Calculations on Pt$_{Rh}$ in cubic CuRhV$_6$ in Pm-3 (1 of 4 replaced) with BEEF-vdW (remark: doubtful: it includes the strain energy of another functional's geometry) yield a substitution energy of -0.4 eV.

With HSE06 hybrid DFT, we obtain for Li$_{Al}$ in cubic Al$_{12}$W in Im-3 (1 of 48 replaced) a substitution energy of 0.6 eV.

With vdW-DF3-opt2, we obtain for Pb$_{Ge}$ (site 2 of 3) in monoclinic Rh$_2$YLaGe$_4$ in C2/m (1 of 16 replaced) (remark: doubtful: it includes the strain energy of another functional's geometry) a substitution energy of 1.2 eV.

With r2SCAN meta-GGA, we obtain for Sn$_{Ti}$ in cubic Ti$_2$ZrH$_4$ in Fd-3m (1 of 16 replaced) a substitution energy of -0.5 eV.

With r2SCAN+rVV10, we obtain for As$_{Sn}$ (site 2 of 2) in rhombohedral Sn$_3$Te$_4$ in R-3m (1 of 12 replaced) a substitution energy of 0.8 eV.

Calculations on Se substituting for Bi in Ca4Bi2O in I4/mmm (1 in 10) with PET-OMat-S (machine-learned potential) yield a substitution energy of -1.3 eV.

Calculations on Zr$_{Sr}$ in cubic ordered Sr$_{0.125}$Ca$_{0.875}$ in Fm-3m (1 of 4 replaced) with r2SCAN-L (remark: doubtful: it includes the strain energy of another functional's geometry) yield a substitution energy of 1.5 eV.

With PET-OMAD-S (machine-learned potential), we obtain for Ga$_{Sn}$ in hexagonal SnPt$_2$Sc in P6$_3$/mmc (1 of 8 replaced) a substitution energy of -0.2 eV.

Calculations on Pb$_{Ta}$ in rhombohedral TaS$_2$ (tantalum(IV) sulfide) in R-3m (1 of 8 replaced) with r2SCAN+D3(BJ) yield a substitution energy of 4.1 eV.

With DFT-LDA, we obtain for S substituting for Se (site 1 of 3) in monoclinic As2Se3 in P21/c (1 in 24) (remark: doubtful: it relaxed to a cell whose proportions differ from the given one's by over 8%) a substitution energy of -0.3 eV.

Calculations on Ru substituting for Ir in Ti3Ir2Si3 in Cmcm (1 in 12) with DFT (PBEsol) yield a substitution energy of 0.5 eV.

Calculations on Al$_{Ni}$ (site 1 of 2) in tetragonal Ni$_2$Pt$_3$CoSi$_6$ in P4mm (1 of 8 replaced) with r2SCAN meta-GGA yield a substitution energy of 2.1 eV.

Calculations on N$_{O}$ (next to 4 In) in hexagonal ordered In$_{1.5}$Al$_{0.5}$O$_3$ in P-6m2 (1 of 18 replaced) with r2SCAN meta-GGA yield a substitution energy of 5.2 eV.

Calculations on S substituting for As in In4P3As in Pmm2 (1 in 4) with r2SCAN meta-GGA yield a substitution energy of 0.3 eV.

With SCAN+rVV10, we obtain for Bi$_{Nb}$ (site 2 of 2) in monoclinic Nb$_3$Ca$_2$O$_8$ in C2/m (1 of 6 replaced) (remark: doubtful: it includes the strain energy of another functional's geometry) a substitution energy of 4.7 eV.

Calculations on Zn$_{Cd}$ in tetragonal Cd$_4$BeTe$_5$ in I-4 (1 of 12 replaced) with r2SCAN meta-GGA yield a substitution energy of 0.1 eV.

With r2SCAN+rVV10, we obtain for Se$_{As}$ in orthorhombic Cu$_3$AsS$_4$ in Pmn2$_1$ (1 of 4 replaced) a substitution energy of 1.7 eV.

Calculations on the Ga_Al defect in Ta2MoAlN2 in P4/nmm (1 of 8 replaced) with HSE06 hybrid DFT yield a substitution energy of 0.4 eV.

With r2SCAN+D3(BJ)-ATM, we obtain for Sb$_{Se}$ in a sheet of ordered SnS$_{1.5}$Se$_{0.5}$ (1 of 6 replaced) a substitution energy of 2.2 eV.

With r2SCAN+SOC, we obtain for Mo$_{W}$ in tetragonal W$_2$Ta$_3$ in I4/mmm (1 of 10 replaced) (remark: doubtful: it includes the strain energy of another functional's geometry) a substitution energy of -0.2 eV.

Calculations on Hf substituting for Cr in Cr3Si in Pm-3n (1 in 24) with SevenNet-l3i5 (machine-learned potential) yield a substitution energy of 1.0 eV.

Calculations on Si$_{As}$ (5-fold site) in orthorhombic Pd$_4$La$_2$GeAs$_3$ in C222 (1 of 9 replaced) with DFT (PBEsol) yield a substitution energy of 0.0 eV.

Calculations on N$_{S}$ (4-fold site) in hexagonal V$_3$S$_4$ (trivanadium tetrasulfide) in P6$_3$/m (1 of 16 replaced) with MACE-MPA-0 (machine-learned potential) yield a substitution energy of 0.7 eV.

With HSE06 hybrid DFT, we obtain for Ga substituting for Pt in Pt2NiAl3 in P-4m2 (1 in 8) (remark: doubtful: it includes the strain energy of another functional's geometry) a substitution energy of 2.1 eV.